r2SCAN molecular dynamics run on C(0001) (graphite), one impact of a neutral 56 eV Ar atom, incident along the normal, aimed at a point 0.1 Å from the highest C atom, on a line that passes 0.10 Å from C at the top and 1.36 Å from C at the top, slab at 0 K (remark: one trajectory, not a mean) finished: maximum depth d_max of Ar below the topmost host atom (negative above it) = 0.35 Å, projectile–C distance of closest approach = 1.23 Å